First-principles data

Calculations on Mn3SnC (R-3m) with MACE-MPA-0 (machine-learned potential) (remark: doubtful) yield a V/N of 12.4 Å³/atom.
Calculations on Fe5Co3Ni2 (Cmmm, No. 65) (+2% biaxial strain in the (001) plane) with DFT-PBEsol yield a V/N of 10.8 Å³/atom.
With MACE-MPA-0 (machine-learned potential), we obtain for Co2PtNi (C2/m) (+1.2% biaxial strain in the (001) plane) a V/N of 12.5 Å³/atom.
With MACE-MPA-0+D3(BJ) (machine-learned potential), we obtain for Mg3ZnO4 (P4/mmm, No. 123) (at 10 GPa) a V/N of 9.0 Å³/atom.